DFT (r2SCAN) run on ScRuCu2 (P4/mmm) finished: saturation magnetization = 0.11 T, spin polarization of the density of states at the Fermi level = -20 %
r2SCAN+U run on NiO4Rh (P2/m) finished: saturation magnetization = 0.053 T, spin polarization of the density of states at the Fermi level = 8 %
DFT (r2SCAN) run on InMgY6 (P4/mmm) finished: saturation magnetization = 0.16 T, spin polarization of the density of states at the Fermi level = 43 %
r2SCAN+U run on Fe2O6Rh (P4_2/mnm) finished: saturation magnetization = 0.89 T, spin polarization of the density of states at the Fermi level = 100 %
r2SCAN+U run on Sc2CrF8 (C2/m) finished: saturation magnetization = 0.33 T
DFT (r2SCAN) run on EuZnB5O10 (P21/c) finished: saturation magnetization = 0.45 T
DFT (r2SCAN) run on CaLaNi17 (R3m) finished: saturation magnetization = 0.47 T, spin polarization of the density of states at the Fermi level = -68 %
DFT (r2SCAN) run on Mg5NiCu4 (P4/mmm) finished: saturation magnetization = 0.021 T, spin polarization of the density of states at the Fermi level = -8 %